formula  symmetry  case  functional  remark  result
orthorhombic CaZrO3  Pnma  K substituting for Zr, 1 in 8  GGA-PBEsol  -  net spin moment of the cell 3 μB; largest spin moment on one atom 0.518 μB
In3Te  Pnma  -  r²SCAN  doubtful  formation energy -0.2 eV per atom
Zr4NbN4  I4/m  neutral Zr interstitial, 36-atom cell  GGA-PBEsol  -  density of states within about 0.4 eV of the Fermi level 0.373 states/eV per atom
CuTeSe  P213  (001) surface, 12.6 Å film  BLYP  -  density of states within about 0.2 eV of the Fermi level 0.652 states/eV per atom
CdSn2O2Br2  -  N on the O site (N_O) in a sheet, 10% N  HSE  -  electron affinity 5.3 eV
Mo2GaC MAX phase  P63/mmc  Si substituting for Ga, 1 in 8  r²SCAN  -  substitution energy 0.0 eV
InAl7P6As2  Cm, no. 8  S on the As site (S_As) (site 1 of 2), 1 in 4  r2SCAN+D3(BJ)  doubtful  net spin moment of the cell 0.332 μB; largest spin moment on one atom 0.013 μB
Ba3In2As4  C2/m, no. 12  -  GGA-PBEsol  without LO-TO splitting  highest zone-center phonon 210 cm⁻¹
Mg5In6Al  Immm, no. 71  (001) face, 13.6 Å film  HSE  -  computed band gap 0.0 eV
RaAg2SiSe4  I222  -  GGA-PBEsol  doubtful  static dielectric constant 14
W3B  Cmcm, no. 63  -  GGA-PBEsol  -  density of states within about 0.4 eV of the Fermi level 0.530 states/eV per atom
Ba2CaMoO6  C2/m, no. 12  neutral Ba-site vacancy (V_Ba), 30-atom cell  HSE  -  net spin moment of the cell 2 μB